Simulation summary

- MnFe₃V₂P₆O₂₄ (P1, No. 1): r2SCAN+U effective density of valence states at 300 K 7.2e+20 per cm³, distance to the next valence band of its spin 0.21 eV, distance to the valence top of the other spin 0.26 eV
- Pd2GeSi (Pmc21): r²SCAN energy of formation -0.45 eV/atom